{"compound": "PtTa", "space_group": "Pmma", "method": "HISS", "remark": "doubtful: the average over energy may be far from the value at the Fermi level itself, and can even change the other way", "N(E) within ~0.2 eV of EF [states/eV per atom]": 0.614}
{"compound": "RuTa2", "space_group": "P4/mmm", "method": "PBEsol", "N(E) within ~0.2 eV of EF [states/eV per atom]": 0.830, "intraband plasma frequency ωp (isotropic average) [eV]": 3.978, "intraband plasma frequency ωp (E ∥ ab) [eV]": 4.356, "free-carrier plasma energy in the c direction [eV]": 3.087, "direction-averaged ρλ [10⁻¹⁶ Ω m²]": 12.66, "in-plane ρλ product [10⁻¹⁶ Ω m²]": 10.51}
{"compound": "AlZn", "space_group": "I41/amd", "method": "PBEsol", "N(E) within ~0.2 eV of EF [states/eV per atom]": 0.311, "average Fermi velocity [10⁵ m/s]": 15.05, "intraband plasma frequency ωp (isotropic average) [eV]": 11.53, "intraband plasma frequency ωp (E ∥ ab) [eV]": 11.75, "free-carrier plasma energy in the c direction [eV]": 11.08, "direction-averaged ρλ [10⁻¹⁶ Ω m²]": 6.008}
{"compound": "Co5V", "space_group": "Cmmm", "method": "r2SCAN", "remark": "doubtful", "N(E) within ~0.2 eV of EF [states/eV per atom]": 0.789, "degree of spin polarisation around EF [%]": -64.04, "maximum site-projected spin moment [Bohr magnetons]": 1.794}